Computed values

Task: estimate the LAK on r2SCAN geometries result for an O atom (bonded to 2 In, 1 Ga and 1 Zn; 3.70 Å from the defect) at an O vacancy holding one H (charge -1; as H on metal; the missing O was bonded to 1 In, 1 Ga and 2 Zn; nearest metals Ga at 1.7 Å, Zn at 1.9 Å, In at 2.4 Å, Zn at 2.5 Å and Ga at 3.5 Å) in a-InGaZnO₄ (cooling rate 3 K/ps) (remark: such values missed their lab check; a learned potential made the glass; it may ionize in a larger cell; metals trap two of the electrons, and in HSE06 such forms are almost never as stable as charge +1).
Answer: quadrupole coupling C_Q of ¹⁷O -2.40 MHz